First-principles data

crystal	symmetry	system	theory	lattice parameter a [Å]	lattice parameter b [Å]	unit-cell parameter c [Å]	doped-site bond distance d<sub>avg</sub>, averaged over the 4 nearest neighbours [Å]	relative change in volume per atom [%]
HgCd<sub>2</sub>S<sub>3</sub>	P1	Cu<sub>Cd</sub> (site 2 of 3), 1 out of 12	r2SCAN	5.848	7.172	8.282	2.307	-2.079